1. Ni2CoRu (No. 216), in the MnCoNi2 lattice: GGA-PBEsol avg. Fermi velocity vF 1.588 10⁵ m/s, spin polarization near the Fermi level 6.99 %, maximum spin magnetic moment on a single atom 1.569 μB
2. HgZn2Sn (F-43m), at 2 GPa: WC avg. Fermi velocity vF 11.55 10⁵ m/s
3. alpha′-InAg3 (No. 221), P = 20 GPa: DFT-LDA avg. Fermi velocity vF 13.32 10⁵ m/s
4. AuSbTeSe (No. 160): GGA-PBE (remark: doubtful) avg. Fermi velocity vF 8.730 10⁵ m/s
5. TaW2 (No. 164), in the W2Mo lattice: r²SCAN (remark: doubtful) avg. Fermi velocity vF 7.932 10⁵ m/s
6. MoTaCN (No. 156): GGA-PBE (remark: doubtful) avg. Fermi velocity vF 3.620 10⁵ m/s
7. AlNbN2 (No. 164), +1.2% isotropic strain within the (0001) plane: DFT-LDA (remark: doubtful) avg. Fermi velocity vF 4.468 10⁵ m/s
8. AgMo (No. 166): PW91 (remark: doubtful) avg. Fermi velocity vF 6.110 10⁵ m/s
9. D022 Al3V: GGA-PBEsol avg. Fermi velocity vF 2.132 10⁵ m/s
10. B2 IrAl (Pm-3m): GGA-PBE avg. Fermi velocity vF 4.362 10⁵ m/s, Drude plasma energy ħω_p averaged over directions 4.368 eV, product of resistivity and electron mean free path, averaged over directions 22.94 10⁻¹⁶ Ω m²
11. PdTeSe (No. 156), (0001) in-plane biaxial strain of +3%, no out-of-plane cell relaxation: GGA-PBE (remark: doubtful) avg. Fermi velocity vF 5.719 10⁵ m/s
12. TiVSi2 (No. 65): WC (remark: doubtful) avg. Fermi velocity vF 3.249 10⁵ m/s
13. InGaAsN (No. 160): GGA-PBE (remark: doubtful) avg. Fermi velocity vF 3.693 10⁵ m/s
14. Ge (No. 194): r²SCAN (remark: doubtful) avg. Fermi velocity vF 13.77 10⁵ m/s
15. In3Cu (No. 123): GGA-PBEsol avg. Fermi velocity vF 9.913 10⁵ m/s
16. rock-salt ZrO (No. 225): r²SCAN (remark: doubtful) avg. Fermi velocity vF 6.793 10⁵ m/s